Formula & Symmetry & System & Theory & Remark & Result \\
\hline
β-Si3N4(0001) (6.0 NH2/nm², 6.0 NH/nm²) & - & intact adsorbed (3-aminopropyl)triethoxysilane, θ = 0.67 nm⁻² & r2SCAN on r2SCAN+rVV10 geometries & - & adsorbate-induced vacuum level shift relative to the adsorbate-free surface -0.11 eV \\
ordered Hf0.5Zr0.5O2 & Pc, monoclinic & (C_O + Sr_Hf) complex, polar orthorhombic phase, Hf and Zr in alternate (001) planes, charge +1, spin 1/2, on the O site with 2 Hf and 2 Zr at a mean 2.19 Å, about C1 symmetry, nucleus: O with 1 C at 1.39 Å, 2 Hf at 2.18 to 2.34 Å and 1 Zr at 2.31 Å, 1.39 Å from the atom with the most spin & r2SCAN on HSE06 geometries & this charge is never the stable one; in a test radical the isotropic part was over 25% off the all-electron value & ¹⁷O hyperfine coupling (Axx + Ayy + Azz)/3 -19.1 MHz; axial component of the ¹⁷O hyperfine tensor, (A∥ − A_iso)/2 -13.9 MHz \\
clean InP(110) slab & - & surface In atom (bonded to 3 P, and to O of the adsorbate; 0.5 Å below the adsorbate-free surface's top heavy atom; one of 2 alike) beside intact adsorbed MoO2Cl2, θ = 0.68 nm⁻² & PBEsol ΔSCF on r2SCAN+rVV10 geometries & its lab check passed, but had no case like this; its calibration, in a metal, may not carry over & In 3d5/2 core-level binding energy (CLBE, from the surface's pre-adsorption vacuum level, aligned to one measured peak) 449.17 eV \\
Cu(CH3) adsorbed on Al/Cu-terminated θ-CuAl2(101) & - & - & r2SCAN+rVV10//rev-vdW-DF2 & the same calculation in rev-vdW-DF2 missed its lab check & E_form (ref. Cu(s), CH4(g), H2(g)) 0.39 eV \\
clean m-HfO2(001) & - & Si atom (bonded to 3 H and Si) of intact adsorbed Si2H6, θ = 0.95 nm⁻² & r2SCAN ΔSCF on r2SCAN+rVV10 geometries & not checked against measurements; the surface is metastable, as it has a lower form; at best metastable, as a reacted form is lower; a bond of the surface opens & ΔEB(Si 2p3/2) relative to Si coordinated by 3 H and one Si in Si2H6 gas -0.45 eV; ΔBE_initial-state(Si 2p3/2) vs. Si bonded to 3 H and Si in Si2H6(g) 0.68 eV; core-hole screening contribution to the Si 2p3/2 binding energy shift with respect to Si bound to 3 H and another Si in gaseous Si2H6 -1.13 eV \\
the aqueous cleavage of the Si-N bond of Si(CH3)(NH2)2-NHSiH3 (a cluster model of SiCN) by OH⁻ with N(CH3)4⁺ & - & 3 further explicit waters, etchant at 1 mol/L, its parts already together, an alternative to the lowest path found, associative path & ωB97M-V/C-PCM//B3LYP-D4 & this method missed its lab check; ωB97M-V's Si-N barriers are far below those from measured etch rates & ΔG‡(25 °C, largest rise from reactants or any earlier minimum) 104.3 kJ/mol \\
RuO4 on the (10-15) surface of ruthenium precovered with 8.9 CO species per nm² & - & slab cell with a surface area of 1.35 nm² & rev-vdW-DF2 & the layer rearranges into a higher form than its reference, and a lower one may exist; the search may have missed a lower arrangement of the layer & shortest ruthenium-ruthenium bond from adsorbate to surface 2.61 Å; shortest O–Ru bond length between adsorbate and surface 1.86 Å; longest ruthenium-oxygen bond length in the adsorbate 2.10 Å \\
gas-phase oxidative addition Ru(cod)(CO)2 + CH3CH2I → Ru(C2H5)(cod)I(CO)2 & - & cod: 1,5-cyclooctadiene & ωB97X-D3(BJ) & - & entropy of activation at 298 K with respect to the free reactants (singlet channel, 1 bar standard state) -196.0 J/(mol K); ZPE(TS) − ΣZPE(isolated reactants) for the singlet path 1.8 kJ/mol \\